First-principles data

r²SCAN gives the (010) face of Sr3MoO6 in #14 (O termination above O and SrO, from the bulk band edges) an E_vac − E_CBM of 3.28 eV.
HSE06 predicts that the (10-14) surface of NaInS2 in R-3m (ending in S over NaIn, from the bulk band edges) has an E_vac − E_CBM of 3.23 eV.
HSE06 gives the (100) surface of MgCdS2 in P-4m2 (ending in MgS over CdS, from the bulk band edges) an E_vac − E_CBM of 3.59 eV.
HSE06 gives the (010) face of Tl2AlF5 in #63 (half a layer of Tl termination above F, from the bulk band edges) an E_vac − E_CBM of 1.92 eV.
r²SCAN gives the (010) face of Na5VO5 in #57 (O termination above O and 3 Na, from the bulk band edges) an E_vac − E_CBM of 2.12 eV.
HSE06 predicts that the (30-1) face of ordered Hg0.5Zn0.5S in #8 (Hg2Zn2S3 termination above S, from the bulk band edges) has an E_vac − E_CBM of 4.89 eV.
HSE06 predicts that the (311) face of Sr2MnZrO6 in #225 (O (out of SrO3) termination above Mn, SrO3 and Zr, from the bulk band edges) has an E_vac − E_CBM of 3.45 eV.
HSE06 predicts that the (110) face of half-Heusler ScPtSb in #216 (ScPtSb termination above ScPtSb, from the bulk band edges) has an E_vac − E_CBM of 3.12 eV.